First-principles data

crystal	space group	method	result
Mg₁₄ZnCoO₁₆	P4/mmm	r2SCAN+U	mean Bader basin volume (Mg) 4.5 Å³; mean Bader basin volume (Zn) 8.5 Å³; mean Bader basin volume (Co) 8.8 Å³; mean Bader basin volume (O) 13.7 Å³
Hf2CN	R-3m	r2SCAN meta-GGA	field gradient Vzz (Hf) 1.27 ×10²¹ V/m²; field gradient's asymmetry (Hf) 0.00; quadrupole coupling size (Hf) 103 MHz; highest NQR line (Hf) 22.1 MHz; field gradient Vzz (C) 0.18 ×10²¹ V/m²; field gradient's asymmetry (C) 0.00
Fe2Pt3	Fdd2	r2SCAN meta-GGA	states at the Fermi level per eV per atom of its element (Fe 3d) 0.84; states at the Fermi level per eV per atom of its element (Pt 5d) 0.32
Pt₂GaBi	P2₁/m	r2SCAN meta-GGA	reflectance (450 nm) 55 %; reflectance (550 nm) 59 %; reflectance (633 nm) 63 %; reflectance (650 nm) 65 %
La₈As₃PS₄	R3̄m	r2SCAN+rVV10	shear modulus 45.7 GPa; Young's modulus 115 GPa; Poisson ratio 0.26; density 5.72 g/cm³; hydrostatic bulk modulus 79.3 GPa; universal anisotropy index 1.2
Rb₃Ce(AsO₄)₂	P3̄m1	HSE06 hybrid DFT	sizes of the largest moments within atomic spheres (Ce) 0.94 μB
Pt₆In₅B₂	P6̄2m	r2SCAN meta-GGA	interband ε2 (0.5 eV) 42; interband ε2 (0.75 eV) 34; interband ε2 (1 eV) 26; interband ε2 (1.25 eV) 29; interband ε2 (1.5 eV) 23; interband ε2 (2 eV) 15
CeFeW₃O₁₂	P1̄	r2SCAN+U	nearest neighbours (W–O) 1.71 Å; nearest neighbours (Fe–O) 1.93 Å; nearest neighbours (Ce–O) 2.34 Å
ZrTi₂In	P4/mmm	r2SCAN meta-GGA	resistivity times mean free path along worst axis 31.6 ×10⁻¹⁶ Ω m²
LiOsO4	P2/c	r2SCAN meta-GGA	electrons per atom (filled shells, Os 5d) 4.9; band centre from the Fermi level (filled shells, Os 5d) -6.69 eV; electrons per atom (filled shells, O 2p) 4.7; band centre from the Fermi level (filled shells, O 2p) -4.61 eV
Ca2PtGeSi2	Fmmm	r2SCAN meta-GGA	permittivity at 633 nm (ε1) 8.2; permittivity at 633 nm (ε2) 11
LaPd₄Ga₈	I4/mmm	r2SCAN meta-GGA	permittivity at 633 nm (ε1) -4.7; permittivity at 633 nm (ε2) 27